Simulation summary

| Crystal | Space group | System | expt. | Theory | Remark | Work function [eV] |
|---|---|---|---|---|---|---|
| Al | Fm-3m | (001) surface, 14.1 Å film | work function 4.41 eV (fcc, (001) face) | r2SCAN+D3(BJ) | - | 4.28 |
| Ni2GeSi | Pmn21 | (100) surface, 8.5 Å film | - | PBE | - | 4.65 |
| hexagonal close-packed Zn(10$\bar{1}$0) slab | - | 13.7 Å thick film | Zn (hcp, P63/mmc): work function 4.22 eV (photoelectric) | RPBE | - | 4.10 |
| HfTiN(100) slab | Cmmm, no. 65 | 10.4 Å thick film | - | RPBE | - | 3.45 |
| CuIn$_2$(010) slab | C2/m, no. 12 | 3.5 Å thick film | - | RPBE | - | 3.68 |
| CoV2Se4 | C2/m | (010) surface, 5.0 Å film | - | r2SCAN | doubtful | 5.05 |
| ZrGa$_3$(100) slab | I4/mmm, no. 139 | 7.7 Å thick film | - | vdW-DF-cx | - | 4.30 |
| MnP-type NiSi | Pnma | (100) surface, 13.0 Å film | NiSi (Pnma): work function 4.84 eV | PBE | - | 4.86 |
| YInN$_2$(110) slab | P4/mmm, no. 123 | 4.8 Å thick film | - | PBEsol | - | 3.65 |
| Ru$_2$Pt(110) slab | C2/m, no. 12 | 5.2 Å thick film | - | r2SCAN | - | 4.64 |
| CoFe | Cmmm | (100) surface, 6.9 Å film | - | PBEsol | - | 4.17 |
| Zr6CN5 | C2/m | (100) surface, 9.7 Å film | - | PW91 | - | 2.15 |